Computed values

tetragonal TaTi2Si2 (P4/mbm); AM05; density of states within about 0.2 eV of the Fermi energy 0.431 states/eV per atom
hexagonal CuAu5 (P-62m); DFT (LDA); density of states within about 0.2 eV of the Fermi energy 0.296 states/eV per atom
tetragonal SnScTe (P4/nmm); PBEsol+SOC; density of states within about 0.2 eV of the Fermi energy 0.512 states/eV per atom
Hf2ZrTiN4 (Pmmm); DFT-r2SCAN; density of states within about 0.2 eV of the Fermi energy 0.355 states/eV per atom
LiBa2RuO6 (Fm-3m); DFT-r2SCAN; density of states within about 0.2 eV of the Fermi energy 0.589 states/eV per atom
orthorhombic NiCoMn2Y2Ge4 (C222); MVS; density of states within about 0.2 eV of the Fermi energy 0.466 states/eV per atom; spin polarization near the Fermi level -17.81 %; largest local spin magnetic moment μ_spin 3.686 Bohr magnetons
orthorhombic PbHf3C (Cmcm); HSE12s; density of states within about 0.2 eV of the Fermi energy 0.361 states/eV per atom
cubic ordered ScAl0.5In0.5 (Fm-3m), at the lattice parameters of Sc2ZnIn; DFT-r2SCAN; density of states within about 0.2 eV of the Fermi energy 0.454 states/eV per atom; average electron speed at the Fermi level 2.891 10⁵ m/s